CuMgO2 in P-6m2 by PBEsol (remark: doubtful: the cell is unstable against strain in DFT) -> C11 136.9 GPa, C12 183.4 GPa, C13 99.70 GPa, C33 311.4 GPa, C44 75.12 GPa
AlSe (aluminum monoselenide) in C2/m by rVV10 -> theoretical bandgap energy 1.2 eV